First-principles data

[r2SCAN] LaRuGeF [P4/nmm]: absorption cross section per unit volume of a small sphere in water from 400 to 700 nm = 15 μm²/μm³, absorption cross section per unit volume of a small sphere in water from 700 to 1350 nm = 6.3 μm²/μm³